First-principles data

Crystal  Space group  Case  Theory  Remark  E_surf [J/m2]
trigonal Mn6CN2 (11-20) surface  P-31m  9.4 Å film  MACE-MPA-0 (machine-learned potential)  -  1.70
trigonal AlCo (11-20) surface  P3m1  4.0 Å film  r2SCAN  -  1.74
cubic Ni3Sb (111) surface  Pm-3m  8.5 Å film  TM  doubtful: it includes the strain energy of another functional's geometry  1.66
hexagonal Pt6FeV2 (10-10) surface  P-62m  6.4 Å film  r2SCAN+rVV10  not the ground state; doubtful: it includes the strain energy of another functional's geometry  2.52
TiCo  Cmcm  (001) surface, 7.9 Å film  PET-OMat-S (machine-learned potential)  -  2.04
rhombohedral SnAg3Mg4 (11-20) surface  R-3m  11.8 Å film  HSEsol  doubtful: it includes the strain energy of another functional's geometry  0.80
Ca2SiO4  C2/c  (001) surface, 14.9 Å film  HISS  doubtful: it includes the strain energy of another functional's geometry  0.77
tetragonal Co2LuGe2 (100) surface  I4/mmm  3.9 Å film  PET-OMat-S (machine-learned potential)  -  1.44
orthorhombic Nb2CN (100) surface  Imm2  4.5 Å film  PBEsol  -  3.06
orthorhombic Ca2SrTe3 (010) surface  Immm  6.4 Å film  SevenNet-0 (machine-learned potential)  -  0.24
HfMoO4  I41/amd  (110) surface, 3.5 Å film  r2SCAN+D3(BJ)-ATM  -  1.34
tetragonal IrCaP (110) surface  I4_1md  11.7 Å film  r2SCAN  -  1.14
VPd  Pnma  (110) surface, 7.9 Å film  r2SCAN  doubtful: the cells may be in different spin or electronic states, so their differences needn't come from the stated change  2.16
hexagonal V3Se4 (0001) surface  P6_3/m  5.0 Å film  PET-OMat-S (machine-learned potential)  -  0.65
monoclinic CdCu2GeS3Se (010) surface  Cm  7.8 Å film  r2SCAN  -  0.58
tetragonal Ru5TiSi4 (101) surface  P4/mmm  8.6 Å film  PET-MAD-S 1.6 (machine-learned potential)  -  2.66
Ti6RuCu5  Cmm2  (010) surface, 13.1 Å film  PBEsol  -  1.93
monoclinic Sn3Ag8 (100) surface  C2/m  4.5 Å film  PET-MAD-S 1.6 (machine-learned potential)  -  0.83
orthorhombic W2Si (010) surface  Fddd  4.2 Å film  r2SCAN+SOC  doubtful: it includes the strain energy of another functional's geometry  2.54
orthorhombic Sn2Zn2La3 (010) surface  Immm  9.0 Å film  r2SCAN  -  1.12
trigonal ordered Cd0.75Zn0.25S0.5Te0.5 (11-20) surface  P3m1  10.7 Å film  N12-SX  doubtful: it includes the strain energy of another functional's geometry  0.18
orthorhombic IrBaP (001) surface  Cmce  15.4 Å film  PET-MAD-S 1.6 (machine-learned potential)  -  1.34
MoPtNi2  I-4m2  (100) surface, 5.4 Å film  SevenNet-0 (machine-learned potential)  -  2.28
CdHgZnTe3  P3m1  (11-20) surface, 6.7 Å film  LDA  doubtful: it includes the strain energy of another functional's geometry  0.32